According to r2SCAN+rVV10//rev-vdW-DF2, the reaction Rh(MeCp)(chd)* → Rh(chd)* + (MeCp)* on Rh(111) precovered with 10.2 H per nm² (1.57 nm² cell, chd: 1,3-cyclohexadiene) (remark: the same calculation in rev-vdW-DF2 missed its lab check on clean surfaces' barriers; the path may rise further; only an estimate, as no saddle converged; the slab's lower magnetic state isn't used) has an activation barrier from the adsorbed reactant of 0.51 eV.